Simulation summary

Formula & System & Theory & Remark & Result \\
\hline
adatom of silicon on the Si-terminated (211) facet of Ta$_2$Si in the CuAl$_2$ structure & unreconstructed surface & r2SCAN meta-GGA & not checked against measurements; another, rearranged cut of this plane is lower; this ideal face wouldn't be stable in equilibrium & Vineyard attempt frequency along [$\bar{1}$11] 15 THz; size of the imaginary frequency along the reaction coordinate at the transition state, migration along [$\bar{1}$11] 3.5 THz \\
bilayer of α-In2Se3-type In2S3 (fourfold side down) in AbBcA AcCbA stacking & stacking listed bottom to top, anions in uppercase & optB86b-vdW & not checked against measurements; rough, as the gap is nearly or fully closed; a layer's own planes slip at some shifts, so it may keep its form only by symmetry & potential step (top vacuum minus bottom vacuum) -2568.1 mV \\
the gas-phase reaction IrCp(CO)(NH3) → IrCp(CO) + NH3 & - & a collision-limit estimate on ωB97M(2)//PBE0-D3(BJ) & not checked against measurements; a ground state's spin is unsure & upper limit of log10 k∞ (k∞ in s⁻¹) at 200 °C 0.1; upper limit of log10 k∞ (k∞ in s⁻¹) at 300 °C 3.2; upper limit of log10 k∞ (k∞ in s⁻¹) at 400 °C 5.5 \\
Si-N cleavage reaction in silicon nitride wet etching by aqueous HF$_2$⁻ (model cluster SiF$_3$-NHSiH$_3$) & no further explicit waters, etchant at 1 mol/L, associative path & r²SCAN-D4/SMD//B3LYP-D4 & this method missed its lab check; no saddle was found, so a constrained structure stands in for it; with so few waters the separated reactants lie too high, so the etchant seems too reactive & G(TS3, Si-N breaking) − ΣG(isolated reactants) at 25 °C -71.6 kJ mol⁻¹ \\
C-type yttria & Y vacancy defect, charge 0, spin 1/2, on the Y site with 6 O at a mean 2.28 Å, about C2 symmetry, nucleus: Y with 6 O at 2.16 to 2.57 Å, 2.57 Å from the atom with the most spin, mean of 2 alike & DD-PBE0 on HSE06 geometries & the isotropic part lacks core polarization & isotropic part of the ⁸⁹Y hyperfine tensor 1.11 MHz; ⁸⁹Y dipolar hyperfine coupling constant T (A∥ = A$_{iso}$ + 2T) -0.23 MHz \\
unsupported (101) nanosheet comprising 8 cationic layers of orthorhombic Pca21-Hf$_{0.5}$Zr$_{0.5}$O$_2$ & polar axis c, Hf and Zr in alternate planes, at -1.5% biaxial strain, with 1 × (OH⁻ added on the positive face and H⁺ added on the negative face) per 36 Å² cell & HSE06 on r²SCAN+rVV10 geometries & this method missed its lab check; sensitive to the arrangement of H; the k-mesh can miss a band edge & IE from the bulk valence band edge (P⁺ face) 7.00 eV; ionisation energy I from bulk E$_v$ at the surface with negative bound charge 6.90 eV \\
the reaction 1/2 [CoCl2]2(g) + 8 SiH2Cl2(g) → CoSi2(s) + 6 SiHCl3(g) + 5 H2(g) & - & rev-vdW-DF2 & this method missed its lab check, putting depositions too far uphill & ΔE$_{elec}$ of reaction -4.30 eV; Gibbs free energy change at 200 °C for gaseous reactants and products each at 1 bar -5.12 eV; Gibbs free energy change at 300 °C for gaseous reactants and products each at 1 bar -5.25 eV; Gibbs free energy change at 400 °C for gaseous reactants and products each at 1 bar -5.40 eV \\
interstitial Cd atom in organosilicate glass (SiCOH) with 25% CH$_2$ bridges & charge state 0, ground-state site in each structural model, averaged over models & HSE06 on r²SCAN geometries & not checked against measurements; the glass is a bond-switching model & formation energy with μ_Cd set to the energy of an isolated Cd atom 0.06 eV \\